the vapor-phase ligand metathesis of WOF4 with AlCl3 giving WOClF3 and AlCl2F was studied in ωB97X-D3(BJ), where its W–F interatomic distance for the bond that reacts in the first reactant equals 1.85 Å, its Mayer bond index for the W-F bond that reacts in the first reactant equals 1.02, its Hirshfeld partial charge on the W atom of the first reactant equals 1.01 e, its second reactant's reacting Al–Cl bond length equals 2.07 Å, its BO_Mayer(Al–Cl) of the reacting bond in reactant 2 equals 1.27 and its net atomic charge of Al in the second reactant from Hirshfeld analysis equals 0.54 e.

The Ni_Al defect in wurtzite AlN was studied in r²SCAN with HSE06 band edges (remark: a charge may not be stable; this method missed its lab check), where its maximum stable charge state equals 2 e.

Within LAK on r²SCAN geometries, an O atom (bonded to 3 In and 1 Ga; 2.80 Å from the defect) at an O vacancy holding one H (charge -1; as H on metal; the missing O was bonded to 3 In and 1 Ga; nearest metals Ga at 2.0 Å, In at 2.3 Å, In at 2.3 Å, In at 2.8 Å and Zn at 3.5 Å) in amorphous 3:2:1 indium-gallium-zinc oxide (remark: such values missed their lab check; a learned potential made the glass; it may ionize in a larger cell; metals trap two of the electrons, and in HSE06 such forms are almost never as stable as charge +1; includes a lasting rearrangement of the glass) is found to have a ¹⁷O quadrupolar coupling constant C_Q of 1.61 MHz.

Within r²SCAN+rVV10, the TiN(100) surface carrying 5.6 adsorbed fluorine atoms per nm², with no adsorbates beforehand (simulation cell with a 0.71 nm² cross-section parallel to the surface) is found to have a number of severed backbonds in the slab cell of 0.0.

Within DFT (r2SCAN), the C_Si–As_Si center in α-quartz SiO2 (q = +1) (remark: such values missed their lab check) is found to have an O 1s binding energy shift relative to defect-free bulk in the initial-state approximation (single atom 4.8 Å from the defect centre) of 0.75 eV and a Si 2p binding energy shift relative to defect-free bulk in the initial-state approximation (single atom 4.9 Å from the defect centre) of 0.82 eV.

the gas-phase dissociative ionization e⁻ + Se(OH)(OMe) → Se(OMe) + OH⁺ + 2 e⁻ was studied in CCSD(T)//ωB97X-D3(BJ) (remark: not checked against measurements), where its thermochemical threshold at 0 K equals 15.82 eV.

Within scalar-relativistic CCSD(T), an isolated pair of neutral Ca and I atoms (lowest electronic state found, head-on collision, by centre-of-mass energy) (remark: not checked against measurements) is found to have a r_min at 1000 eV of 0.609 Å and a r_min at 3000 eV of 0.4172 Å.

The reaction Al* + 3 F* + SiCl4(g) → Al vacancy + AlF2Cl(g) + SiFCl3(g) at a top Al atom (originally bonded to 3 O and 3 F) on fluorinated α-Al2O3 (0001) surface with an F coverage of 15.3 nm⁻² (simulation cell with a 1.37 nm² cross-section parallel to the surface) was studied in HSE06-D3(BJ)//r²SCAN+rVV10 (remark: r2SCAN+rVV10 missed its lab check on which materials etch), where its energy of the overall reaction per atom removed equals 4.32 eV.